DFT results

| formula | space group | system | method | density of electronic states g(E) within roughly 0.2 eV on either side of the Fermi level [states/eV per atom] | E(ε) − E(0) [meV/atom] | uniaxial normal stress (compression negative) [GPa] |
|---|---|---|---|---|---|---|
| Zr2SSe2Te | Cm | -0.5% uniaxial strain along [010] | r²SCAN+D3(BJ)-ATM | 0.057 | 0.245 | -0.487 |